- trigonal molybdenum sulfoselenide (space group P-3m1): r2SCAN+rVV10 mean linear thermal expansion (100 K) 4.3 ppm/K, mean linear thermal expansion (200 K) 6.3 ppm/K, mean linear thermal expansion (300 K) 7.0 ppm/K, mean linear thermal expansion (400 K) 7.3 ppm/K, mean linear thermal expansion (500 K) 7.4 ppm/K, mean linear thermal expansion (700 K) 7.6 ppm/K
- orthorhombic ordered TiGe₀.₅Si₁.₅ (space group Pmmn): DFT-r2SCAN mean linear thermal expansion (1000 K) 11.0 ppm/K, mean linear thermal expansion (1300 K) 11.1 ppm/K
- rhombohedral platinum cobalt oxide (space group R-3m): r2SCAN+U mean linear thermal expansion (1000 K) 7.4 ppm/K, mean linear thermal expansion (1300 K) 7.5 ppm/K
- orthorhombic HfMoSi (space group Pnma): DFT-r2SCAN mean linear thermal expansion (100 K) 3.4 ppm/K, mean linear thermal expansion (200 K) 5.4 ppm/K, mean linear thermal expansion (300 K) 6.1 ppm/K, mean linear thermal expansion (400 K) 6.5 ppm/K, mean linear thermal expansion (500 K) 6.6 ppm/K, mean linear thermal expansion (700 K) 6.8 ppm/K
- orthorhombic titanium diphosphide (space group Pnma): DFT-r2SCAN mean linear thermal expansion (1000 K) 11.7 ppm/K, mean linear thermal expansion (1300 K) 11.8 ppm/K
- trirutile-type magnesium bismuthate: DFT-r2SCAN mean linear thermal expansion (100 K) 1.3 ppm/K, mean linear thermal expansion (200 K) 4.0 ppm/K, mean linear thermal expansion (300 K) 5.8 ppm/K, mean linear thermal expansion (400 K) 6.7 ppm/K, mean linear thermal expansion (500 K) 7.2 ppm/K, mean linear thermal expansion (700 K) 7.8 ppm/K
- tetragonal ZrCuSiP (space group P4/nmm): DFT-r2SCAN mean linear thermal expansion (100 K) 5.3 ppm/K, mean linear thermal expansion (200 K) 8.9 ppm/K, mean linear thermal expansion (300 K) 10.0 ppm/K, mean linear thermal expansion (400 K) 10.5 ppm/K, mean linear thermal expansion (500 K) 10.7 ppm/K, mean linear thermal expansion (700 K) 11.0 ppm/K
- beta-FeSe (space group P4/nmm): r2SCAN+rVV10 mean linear thermal expansion (100 K) 10.6 ppm/K, mean linear thermal expansion (200 K) 13.6 ppm/K, mean linear thermal expansion (300 K) 14.5 ppm/K, mean linear thermal expansion (400 K) 14.8 ppm/K, mean linear thermal expansion (500 K) 15.0 ppm/K, mean linear thermal expansion (700 K) 15.1 ppm/K